First-principles data

| Compound | Symmetry | System | Functional | E_form [eV per atom] |
|---|---|---|---|---|
| MnCu₂Ag₂ZnAl₂ | P4mm | 1 + 1 superlattice | GGA-PBEsol | -0.1 |